{"formula": "ordered GaAs0.25P0.75", "sg": "P-43m, #215", "case": "O_As center", "xc": "r2SCAN with HSE06 band edges", "remark": "further charges may be stable", "emission width at 300 K (hole capture at charge -1) [eV]": 0.48}
{"formula": "Sr2ZnO3", "sg": "Pnma", "case": "Zn on Sr's site, site 4c at 0.22 0.25 0.95", "xc": "r2SCAN with HSE06 band edges", "emission width at 300 K (electron capture at charge +1) [eV]": 0.54}
{"formula": "thortveitite-type O7Sc2Si2", "case": "Al_Si center", "xc": "r2SCAN with HSE06 band edges", "emission width at 300 K (electron capture at charge 0) [eV]": 0.70}
{"formula": "sphalerite TeZn", "case": "Mo_i center", "xc": "DD-RSH-CAM", "emission width at 300 K (hole capture at charge 0) [eV]": 0.26}
{"formula": "BiIn2GaS6", "sg": "P21/m", "case": "Ga vacancy", "xc": "r2SCAN+rVV10 with HSE06 band edges", "remark": "further charges may be stable", "emission width at 300 K (hole capture at charge -3) [eV]": 0.33}
{"formula": "Ba2F10Mg3", "sg": "C2/m, #12", "case": "V_Ba center, crystallographic site 4i, (x, y, z) = (0.11, 0, 0.72)", "xc": "r2SCAN with HSE06 band edges", "remark": "further charges may be stable", "emission width at 300 K (electron capture at charge -1) [eV]": 0.81}
{"formula": "Cu2O7Sr4", "sg": "P2_1/c, #14", "case": "Cl_O center, Wyckoff position 4e at (0.31, 0.73, 0.19)", "xc": "r2SCAN with HSE06 band edges", "remark": "further charges may be stable", "emission width at 300 K (hole capture at charge 0) [eV]": 0.34}
{"formula": "BeHgTe2", "sg": "I-42d, #122", "case": "Hg_i center", "xc": "r2SCAN+rVV10 with HSE06 band edges", "remark": "further charges may be stable", "emission width at 300 K (hole capture at charge 0) [eV]": 0.25}
{"formula": "scheelite-type CaMoO4", "sg": "I4_1/a, #88", "case": "La_Ca center", "xc": "HSE06 hybrid DFT", "remark": "further charges may be stable", "emission width at 300 K (hole capture at charge 0) [eV]": 0.73}
{"formula": "ZrRhSb", "sg": "F-43m", "case": "C on Sb's site", "xc": "r2SCAN with HSE06 band edges", "remark": "further charges may be stable", "emission width at 300 K (electron capture at charge 0) [eV]": 0.33}
{"formula": "AlO6TeY", "sg": "P-31c, #163", "case": "Cr_Te center", "xc": "r2SCAN with HSE06 band edges", "remark": "further charges may be stable", "emission width at 300 K (hole capture at charge -2) [eV]": 0.65}
{"formula": "Hf3N2O3", "sg": "Cm, #8", "case": "N_O center, position 2a, x/a = 0.11, y/b = 0, z/c = 0.18", "xc": "r2SCAN with HSE06 band edges", "remark": "further charges may be stable", "emission width at 300 K (electron capture at charge 0) [eV]": 0.56}
{"formula": "Mo2O8Zr", "sg": "C2/m, #12", "case": "F_O center, crystallographic site 4i, (x, y, z) = (0.39, 0, 0.63)", "xc": "HSE06 hybrid DFT", "remark": "further charges may be stable", "emission width at 300 K (hole capture at charge 0) [eV]": 0.82}
{"formula": "SbOF3", "sg": "P-1", "case": "O on F's site, site 2i at 0.23 0.56 0.52", "xc": "r2SCAN+rVV10 with HSE06 band edges", "remark": "further charges may be stable", "emission width at 300 K (electron capture at charge 0) [eV]": 0.78}
{"formula": "α-GeMg2O4", "case": "Mg_Ge center", "xc": "r2SCAN with HSE06 band edges", "remark": "further charges may be stable", "emission width at 300 K (electron capture at charge -1) [eV]": 0.71}
{"formula": "GeO3Zn ilmenite", "case": "Al_Ge center", "xc": "r2SCAN with HSE06 band edges", "remark": "further charges may be stable", "emission width at 300 K (electron capture at charge 0) [eV]": 0.63}
{"formula": "MgZnS2", "sg": "Pmc21", "case": "Zn on S's site, site 2a at 0 0.17 0.39", "xc": "r2SCAN with HSE06 band edges", "remark": "further charges may be stable", "emission width at 300 K (hole capture at charge +1) [eV]": 0.45}
{"formula": "AsInS4", "sg": "I-4, #82", "case": "Cr_In center", "xc": "r2SCAN+rVV10 with HSE06 band edges", "remark": "further charges may be stable", "emission width at 300 K (hole capture at charge -1) [eV]": 0.40}
{"formula": "Ba2FO3Sc", "sg": "I4mm, #107", "case": "V_Ba center, position 2a, x/a = 0, y/b = 0, z/c = 0", "xc": "r2SCAN with HSE06 band edges", "emission width at 300 K (electron capture at charge -1) [eV]": 0.57}
{"formula": "Hf2(CN2)N2", "sg": "P-3m1", "case": "Ni on Hf's site", "xc": "r2SCAN with HSE06 band edges", "emission width at 300 K (electron capture at charge -1) [eV]": 0.50}
{"formula": "C9H6CrO3", "sg": "P2_1/m, #11", "case": "Cl_O center, Wyckoff 4f, x = 0.43, y = 0.06, z = 0.28", "xc": "r2SCAN+rVV10 with HSE06 band edges", "emission width at 300 K (electron capture at charge +1) [eV]": 0.61}
{"formula": "K2NiF4-type Ba2O4Zr", "case": "Zr_i center", "xc": "r2SCAN with HSE06 band edges", "remark": "further charges may be stable", "emission width at 300 K (hole capture at charge +3) [eV]": 0.70}
{"formula": "Lu6WO12", "sg": "R-3", "case": "Zr on Lu's site", "xc": "r2SCAN with HSE06 band edges", "remark": "further charges may be stable", "emission width at 300 K (hole capture at charge 0) [eV]": 0.64}
{"formula": "MgO3Si", "sg": "Pbca, #61", "case": "Li_Mg center, 8c lattice site at (0.14, 0.12, 0.51) in reduced coordinates", "xc": "r2SCAN with HSE06 band edges", "remark": "further charges may be stable", "emission width at 300 K (electron capture at charge 0) [eV]": 0.88}